First-principles data

When the aqueous cleavage of the Si-O bond of Si(OSi(OH)3)2(OH)-OSi(OH)3 (a cluster model of SiO2) by water (helped by H3PO4) (3 further explicit waters, etchant at 1 mol/L, associative path) is calculated with r2SCAN-D4/SMD//B3LYP-D4 (remark: this method missed its lab check; the change with temperature is unreliable), the common logarithm of the transition-state theory (TST) rate per bond per second in 1 molar etchant at 80 °C is 0.3 and the common logarithm of the transition-state theory (TST) rate per bond per second in 1 molar etchant at 160 °C is 0.2.

We ran DD-PBE0 on HSE06 geometries on the vacancy-Li pair (v$_{O}$–Li$_{Ga}$) in monoclinic gallium sesquioxide (charge +1, spin 1/2, on the Ga site with 4 O at a mean 1.84 Å and the O site with 3 Ga at a mean 1.91 Å, about C1 symmetry, nucleus: O with 3 Ga at 1.86 to 2.01 Å, 2.53 Å from the atom with the most spin) and found that its ¹⁷O A$_{iso}$ is -31.4 MHz, its anisotropic ¹⁷O hyperfine coupling constant b (A∥ = a + 2b) is -21.8 MHz, its ¹⁷O NQCC is 3.34 MHz and its ∫(ρ↑ − ρ↓) dV over the atom's Voronoi cell is 0.123 electrons.

We ran ωB97M-V/SMD//B3LYP-D4 on the aqueous cleavage of the Ge-O bond of Ge(OH)3-OGe(OH)3 (a cluster model of GeO2) by water (6 further explicit waters, in pure water, associative path) (remark: this method missed its lab check) and found that its electronic energy change from the isolated reactants to intermediate 3 (adduct) is -53.3 kJ mol⁻¹, its TS4 electronic energy relative to infinitely separated reactants (Ge-O bond scission) is -53.3 kJ mol⁻¹ and its ΔE$_{el}$(separated reactants → product complex) is -64.9 kJ mol⁻¹.

When an O atom (bonded to 1 In and 2 Ga; 3.38 Å from the defect) at interstitial H (charge -1; as H on metal; nearest metals Ga at 1.8 Å, In at 2.1 Å, In at 2.3 Å, In at 3.0 Å and Ga at 3.3 Å) in amorphous In-Ga-O with In:Ga = 1:1 is calculated with r2SCAN (remark: not checked against measurements; a learned potential made the glass; usually not the lowest form at this charge; without the cell's charged background, about 0.2 eV higher per unit of positive charge; with the core hole its sign may differ), the initial-state O 1s core-level binding energy shift relative to the O average in the defect-free film is -0.78 eV and the O 1s binding energy shift in the initial-state approximation, relative to the same atom without the defect is -0.36 eV.

We ran r2SCAN on diffusion of the pair of substitutional Zn and a vacancy on Al sites along the Σ3 (112)[1-10] symmetric tilt grain boundary in L12 Al3Sc (remark: not checked against measurements) and found that its defect segregation energy, E$_{seg}$, from the Al$_3$Sc bulk to the boundary (negative for attraction) is -0.44 eV.

When an O atom (neighbours Ga at 1.84 Å (which has 4 O), Ga at 1.90 Å (5 O), Ga at 1.98 Å (6 O)) in amorphous In-Ga oxide (In:Ga = 1:5) (defect-free, quenched sample 1, 1 eV broadening, energy scale calibrated to ZnO's measured peak) is calculated with LAK with a full core hole on r2SCAN geometries (remark: not checked against measurements; a learned potential made the glass), the cross section at the 1st of 3 maxima in the O K-edge NEXAFS spectrum is 0.94 Mb, the σ$_{peak}$ (O K-edge, 2nd of 3 peaks) is 0.75 Mb and the oxygen K-edge X-ray absorption cross section at peak 3 of 3 is 0.78 Mb.

We ran ωB97M-V/SMD//B3LYP-D4 with no outer waters on the aqueous conversion of [Bi(C2H7NO)(OH)(H2O)3]²⁺ (pentagonal pyramidal, singlet, ligand bound by 1 alcohol OH and 1 amine N, protonated at coordinated alcohol O) to [Bi(C2H6NO)(H2O)5]²⁺ (pentagonal bipyramidal, singlet, ligand bound by 1 alcohol O and 1 amine N) (balanced by liquid water; ligand, in any protonation state: ethanolamine) (remark: not checked against measurements) and found that its change in standard Gibbs free energy at 25 °C is 8.2 kJ mol⁻¹.

We ran r2SCAN on r2SCAN+rVV10 geometries on a Mo atom (bonded to 6 F, and to As of the surface) of intact adsorbed MoF6 on clean GaAs(110) surface (coverage 0.74 per nm²) (remark: less sure, as electrons probably drifted into a level that the hole pulls down) and found that its net Bader charge of the core-ionized molybdenum atom, core-hole charge included is 2.49 e and its extra electrons in the adsorbate's Bader volumes with the core hole relative to the ground state (overestimate of charge transfer) is 1.01.

When a surface O atom (bonded to Si, and to Cr of the adsorbate; 0.1 Å above the adsorbate-free surface's top heavy atom) beside the adsorbed product of the step O-CrO2Cl* + H2O → O-CrO2(OH)* + HCl (earlier: CrO2Cl2 binds at O-H and loses Cl as HCl) on α-cristobalite SiO$_2$ (101) with silanol number α$_{OH}$ = 4.9 nm⁻² (single silanols) (coverage 0.61 per nm²) is calculated with r2SCAN on r2SCAN+rVV10 geometries (remark: the product may have lower forms), the Bader charge on O in the ground state is -1.29 e and the net Bader charge of the core-ionized oxygen atom, core-hole charge included is -0.78 e.

When one rhodium atom incorporated on the tantalum sublattice of Al$_3$Ta at 4.0 Å below the aluminum-terminated (110) face is calculated with rev-vdW-DF2 (remark: this method missed its lab check on pure metals), the substitution energy of Rh for Ta relative to bulk Rh and bulk Ta is -0.41 eV.

When the second transition state in the aqueous cleavage of the Si-O bond of Si(OH)3-OSi(CH3)3 (a cluster model of a silylated oxide or low-k film) by OH⁻ (3 further explicit waters, etchant at 1 mol/L, associative path; at this point: Si-O breaks) is calculated with ωB97M-V/SMD//B3LYP-D4, the Si(central)–O(leaving) Wiberg index is 0.25, the intrinsic atomic orbital (IAO) charge on the Si center is 1.88 e and the net atomic charge of the leaving O from IAO population analysis is -1.01 e.

When the homogeneous gas reaction in which ReF$_6$ and AlH(CH$_3$)$_2$ swap ligands to yield ReHF$_5$ and Al(CH$_3$)$_2$F is calculated with ωB97X-D3(BJ), the length of the newly formed Re–H bond in the first product is 1.64 Å, the BO_Mayer(Re–H) of the new bond in product 1 is 0.95, the Hirshfeld charge of Re in the first product is 0.83 e, the length of the newly formed Al–F bond in the second product is 1.67 Å, the Mayer bond index for the Al-F bond formed in the second product is 1.06 and the Hirshfeld charge of the aluminum atom in the second product is 0.65 e.

When Ta on Ga's site in zinc-blende GaSb (F-43m) (neutral, 2 unpaired electrons, 1e20 defects/cm³) is calculated with r2SCAN + T-matrix and Boltzmann transport (remark: this method missed its lab check; leaves out scattering by the defect's spin or reorientation), the lattice contribution to the thermal conductivity at 200 K is 25.6 W/m-K, the lattice contribution to the thermal conductivity at 400 K is 14.9 W/m-K and the lattice contribution to the thermal conductivity at 600 K is 10.5 W/m-K.

When a C atom (in CO; bonded to O, and to Al of the surface) of the adsorbed product of the step Co(C5H5)(CO)* → Co(C5H5)* + CO* (earlier: CoCp(CO)2 dissociates at its bond to CO) on pristine aluminum (111) substrate (coverage 0.91 per nm²) is calculated with r2SCAN+rVV10 (remark: the product may have lower forms), the bond length d(C-O) is 1.14 Å, the C(adsorbate)-Al(surface) bond distance is 2.00 Å and the perpendicular height above the outermost heavy atom of the adsorbate-free substrate is 2.0 Å.

When CH$_2$CHCC(a) → CHCHCC(a) + H(a) on the Al-terminated (10$\bar{1}$1) face of Ni$_2$Al$_3$ is calculated with harmonic transition-state theory on r2SCAN+rVV10//rev-vdW-DF2 (remark: the same calculation in rev-vdW-DF2 missed its lab check on barriers), the log10 k$_f$(200 °C) in s⁻¹ is -0.7, the log10 k$_f$(300 °C) in s⁻¹ is 1.8, the log10 k$_f$(400 °C) in s⁻¹ is 3.5 and the log10(k$_{rev}$/s⁻¹) at 300 °C, per site at unit coverages is 3.0.

When an O atom (bonded to 2 Ga and 1 Zn; 3.95 Å from the defect) at interstitial H (charge -1; as a hydroxyl; nearest metals Zn at 2.3 Å, Ga at 2.4 Å, Zn at 2.9 Å, Ga at 2.9 Å and Ga at 3.1 Å) in amorphous Ga-Zn-O with Ga:Zn = 2:1 is calculated with LAK on r2SCAN geometries (remark: such values missed their lab check; a learned potential made the glass; metals trap two of the electrons; includes a lasting rearrangement of the glass), the ¹⁷O QCC (C_Q) is 5.42 MHz.